r²SCAN run on cubic TiPtSi in F-43m, cubic finished: cohesive energy with spin-orbit coupling = 5.87 eV/atom
r²SCAN+rVV10 run on hexagonal LiAsF6·3H2O in P6_3mc, hexagonal finished: mean electron effective mass = 0.99 electron masses